Simulation summary

| Crystal | Space group | Case | Functional | Remark | EA [eV] |
|---|---|---|---|---|---|
| Cs₂AgRhF₆(110) surface | Fm-3m | film 9.3 angstroms in thickness | r2SCAN | - | 4.18 |
| Pb₃Sn₃S₂Se₄(10-10) surface | P-3m1 | film 3.6 angstroms in thickness | r2SCAN | - | 3.78 |
| InGa2N2As | Imm2 | (100) surface, 6.9 Å film | HSE06 | doubtful | 4.27 |
| Pd2TeSe6 | P-31m | (11-20) surface, 10.1 Å film | HSE12s | - | 4.81 |
| CsRhSe₂(11-20) surface | P-3m1 | film 7.7 angstroms in thickness | HISS | - | 2.26 |
| InGaSe2 | Pmm2 | sheet, 1 layer | r²SCAN+D3(BJ) | - | 3.94 |
| PbS₂ | - | (010)-oriented film, with a thickness of about 10 Å | PBEsol+SOC | - | 3.88 |
| BeZn₃Se₄(11-20) surface | R3m | film 9.7 angstroms in thickness | r2SCAN | - | 3.36 |